DFT results

orthorhombic RaMg2S3 (010) surface (#71), 10.4 Å film; HISS; theoretical direct band gap 3.695 eV
tetragonal PtIn5 (#140), neutral vacancy on the indium sublattice (V_In) (10-fold site), 24-atom cell; GGA-PBEsol (remark: doubtful); electronic density of states near the Fermi level (within about 0.4 eV) 0.385 states/eV per atom
monoclinic Cr3Mn3O8 (#12); HSE (remark: not the ground state); theoretical widest band gap in the vicinity of the Fermi level 2.082 eV; theoretical energy of the lowest unoccupied state relative to the highest occupied state 2.082 eV; maximum atom-resolved spin moment 4.239 Bohr magnetons
rhombohedral Mg2Pt3Ga2 (#166); r²SCAN; electronic density of states near the Fermi level (within about 0.4 eV) 0.223 states/eV per atom
K7TaAs4 (Pmn21), neutral K vacancy (16-fold site), 24-atom cell; BEEF-vdW; total spin magnetic moment of the cell 0.998 Bohr magnetons; maximum atom-resolved spin moment 0.136 Bohr magnetons
rhombohedral PtPd2Ni4 (11-20) surface (#160), 6.6 Å film; GGA-PBEsol; theoretical band gap Eg 0.00 eV
monoclinic Mg3Cd3S4Te2 (#8), neutral magnesium self-interstitial (Mg_i), 36-atom cell, from the pure elements; r²SCAN (remark: doubtful: a label or description may not fit the structure that was computed); defect formation enthalpy ΔHf 1.08 eV
orthorhombic Zr2CrTi2Mn (#63); GGA-PBEsol; average nearest-neighbor distance around Ti (CN = 12) 2.808 Å
trigonal InGaAl6N8 (#156), silicon-on-aluminum substitution (Si_Al) (site 5 of 6), 16.7% Si; r²SCAN (remark: doubtful); total spin magnetic moment of the cell 0.383 Bohr magnetons; maximum atom-resolved spin moment 0.118 Bohr magnetons
monoclinic SrYCuSe3 (001) surface (#11), 8.7 Å film; GGA-PBEsol; VBM depth below vacuum 4.62 eV
orthorhombic Hf2ZrNi4Si4 (#71); PET-OMat-S (machine-learned potential); atomic volume 14.1 Å³/atom
tetragonal Ag5Se4 (001) surface (#87), 8.6 Å film; r²SCAN (remark: doubtful); electronic density of states near the Fermi level (within about 0.2 eV) 0.356 states/eV per atom
tetragonal RbSrSb (100) surface (#129), 8.4 Å film; HSE; VBM depth below vacuum 3.54 eV
tetragonal CaLa2In9 (#123), neutral vacancy on the indium sublattice (V_In) (site 3 of 4), 24-atom cell; DFT-LDA; electronic density of states near the Fermi level (within about 0.4 eV) 0.515 states/eV per atom
rhombohedral Ti2NAs (11-20) surface (#160), 6.3 Å film; r²SCAN; electronic density of states near the Fermi level (within about 0.2 eV) 0.545 states/eV per atom
rhombohedral LaZr4Se8 (#166), tellurium-on-selenium substitution (Te_Se) (3-fold site), 1 in 16; vdW-DF-cx (remark: doubtful: it includes the strain energy of another functional's geometry); ΔE_sub 0.79 eV
elpasolite Rb2NaCrF6 (110) surface, 8.9 Å film; r2SCAN+rVV10; VBM depth below vacuum 5.31 eV
Cd2Hg2ZnS5 (F222), Ga substituting for Hg, 1 in 6; r2SCAN+D3(BJ); ΔE_sub -0.41 eV
hexagonal Zr4InC2S (11-20) surface (#187), 8.4 Å film; WC (remark: doubtful: it includes the strain energy of another functional's geometry); surface formation energy 2.35 J/m^2
orthorhombic ZrMoO4 (#65); MACE-MPA-0 (machine-learned potential) (remark: without LO-TO splitting); highest-frequency Γ mode without LO–TO splitting 706 cm⁻¹
tetragonal BaZrIr (100) surface (#129), 14.0 Å film; vdW-DF3-opt1 (remark: doubtful: it includes the strain energy of another functional's geometry); surface formation energy 1.14 J/m^2
rhombohedral Al5As2Sb3 (#160); GGA-PBEsol; conduction-band effective mass 0.12 m0
RhPd4Zn5 (P4/mmm), (101) surface, 8.9 Å film; HSE (remark: doubtful: it includes the strain energy of another functional's geometry); surface formation energy 1.73 J/m^2
HfTiNiSi3 (Amm2), (010) surface, 7.4 Å film; r²SCAN (remark: doubtful: it includes the strain energy of another functional's geometry); surface formation energy 1.72 J/m^2